A neutral Si vacancy (next to 4 Si) in Si3C in P-4m2 (32-atom cell) was studied in GGA-PBE, where its electronic density of states near the Fermi level (within about 0.4 eV) equals 0.098 states/eV per atom.
Within vdW-DF2, the Ta_{Ti} defect in TiSn2S6 in P-3m1, trigonal (1/4 substitution) (remark: doubtful: it includes the strain energy of another functional's geometry) is found to have a substitution energy of 1.01 eV.
Within GGA-PBEsol, Zn3S2Se in Imm2 is found to have a unit-cell parameter a of 3.853 Å, a unit cell dimension b of 11.57 Å and a unit-cell parameter c of 5.449 Å.
The (010) surface of NbW in Cmmm (11.4 Å film) was studied in BLYP, where its electronic density of states near the Fermi level (within about 0.2 eV) equals 0.842 states/eV per atom.
a (11-20)-oriented ordered Ga0.5Al0.5P surface in R3m, rhombohedral (7.7 Å thin film) was studied in GGA-PBEsol, where its ⟨dNN⟩ equals 2.332 Å, its slab thickness d between the centres of the outermost atoms equals 6.236 Å and its smallest interatomic separation equals 2.320 Å.
Within WC, cubic barium zirconate is found to have a bulk modulus B of 160 GPa.
Within GGA-PBEsol, calcite-type cadmium carbonate is found to have a density of 4.983 g/cm³, a ⟨dNN⟩ of 1.495 Å, a unit-cell parameter a of 4.960 Å, a unit-cell parameter c of 16.18 Å and an average nearest-neighbor distance around Cd (CN = 6) of 2.297 Å. In experiments on it, the density is 4.96 g/cm³ (otavite, synthetic) and a = 4.923, c = 16.287 Å (calcite type).
barium disulfide in C2/c, monoclinic was studied in DFT-LDA, where its ΔEf equals -1.59 eV/atom.